{"compound": "clean Ru(0001) surface", "system": "band of the W-F stretch of F bonded to Ru and W (mixed with the skeletal bend at W bonded to five F and three Ru; the lower in wavenumber of 2 such; one mode per cell) at the reacting site after the step WF6 → WF5* + F*, in-plane cell area of 1.0 nm²", "method": "r²SCAN+rVV10", "remark": "such values missed their lab check in r2SCAN+rVV10; the product may have lower forms", "harm. freq. [1/cm]": 372}
{"compound": "a-InGaZnO4 (6.9 OH/nm²)", "system": "band of the Ga-O stretch of O bonded to Ga and Si (mixed with the antisymmetric Si-Cl stretch of Cl bonded to Si; the lower in wavenumber of 2 such; one mode per cell) at the reacting site after the step O-H* + O-Si(SiCl3)Cl2* → (O)2Si(SiCl3)Cl* + HCl (earlier: Si2Cl6 binds at O-H and loses Cl as HCl; SiCl3 = trichlorosilyl), in-plane cell area of 1.2 nm²", "method": "r²SCAN+rVV10", "remark": "such values missed their lab check in r2SCAN+rVV10; one small patch, and a learned potential made the glass; the product may have lower forms", "harm. freq. [1/cm]": 556, "vibrational wavenumber in the harmonic approximation with hydrogen exchanged for deuterium [1/cm]": 556}
{"compound": "SiO2(101) (α-cristobalite, 4.9 single silanols/nm²)", "system": "loss peak (mostly the O-H stretch of hydrogen-bonded OH bonded to Si; the lower in wavenumber of 2 such) in the infrared difference spectrum (after less before, reacting groups only, field normal to the surface, 20 cm-1 line width) of the step Hf-O-H* + AlMe3 → Hf-O-AlMe2* + CH4 (earlier: HfCl4 binds at O-H and loses Cl as HCl, then H2O replaces the grafted group's Cl with OH, releasing HCl (three times)), in-plane cell area of 1.6 nm²", "method": "r²SCAN+rVV10", "remark": "such values missed their lab check in r2SCAN+rVV10; the product may have lower forms", "harm. freq. [1/cm]": 3331}
{"compound": "diamond cubic Si", "space_group": "Fd-3m", "system": "Pt on Si's site next to S on Si's site, charge -2, C1 symmetry, local vibrational mode: the highest of 2, an asymmetric Si-S-Si stretch", "method": "HSE06 at r²SCAN's lattice", "harmonic wavenumber for a supercell of 64 lattice sites with single-k-point sampling [1/cm]": 596}
{"compound": "bare TiN(100)", "system": "gain peak (mostly the C-H stretch of CH3 bonded to Si) in the infrared difference spectrum (after less before, reacting groups only, field normal to the surface, 20 cm-1 line width) of the step SiMe3Cl → SiMe3* + Cl*, 1.2 nm² cell", "method": "r²SCAN+rVV10", "remark": "such values missed their lab check in r2SCAN+rVV10; the product may have lower forms", "harm. freq. [1/cm]": 3041}
{"compound": "bare Al(111)", "system": "band of the antisymmetric Mo-F stretch of F bonded to Al and Mo (mixed with the motion of the slab's own bonds; 2 modes per cell) at the reacting site after the step MoF6 → MoF5* + F*, 1.1 nm² cell", "method": "rev-vdW-DF2", "remark": "such values missed their lab check in r2SCAN+rVV10; the product may have lower forms; less sure, as it couples to atoms that were held", "intensity-weighted average harmonic wavenumber [1/cm]": 329}
{"compound": "pristine AlN(10-10)", "system": "band of the Si-N stretch of N bonded to three Al and Si (mixed with the symmetric Al-N stretch of N bonded to three Al and Si; skeletal bend at Al bonded to four N; one mode per cell) at the reacting site after the step SiMe3(NMe2) → SiMe3* + NMe2*, in-plane cell area of 0.9 nm²", "method": "GGA-PBEsol", "remark": "the product may have lower forms", "harm. freq. [1/cm]": 771}
{"compound": "hydroxylated (001) surface of monoclinic HfO2 with 7.6 bridging OH groups per nm²", "system": "band of the O-H stretch of hydrogen-bonded OH bonded to two Hf (the higher in wavenumber of 2 such; one mode per cell) at the reacting site after the step O-H* + (O)2HfCl2* → (O)3HfCl* + HCl (earlier: HfCl4 binds at O-H and loses Cl as HCl, then the grafted group loses Cl as HCl to another O-H; one surface proton had also moved), in-plane cell area of 1.1 nm²", "method": "rev-vdW-DF2", "remark": "such values missed their lab check in r2SCAN+rVV10; the product may have lower forms", "harm. freq. [1/cm]": 3323}